Computed values

the Σ3 (110) twist grain boundary in bcc Mo (elongated perpendicular to the interface at 0 K, in-plane lattice constrained, 39-site bicrystal, least width 2.7 Å, interfaces separated by 15 Å, 450 eV cutoff) was studied in r²SCAN, where its average of the two in-plane normal stresses at the normal-stress maximum, tension positive equals 21.7 GPa and its shear stress on the boundary plane at the peak normal stress equals 0.1 GPa.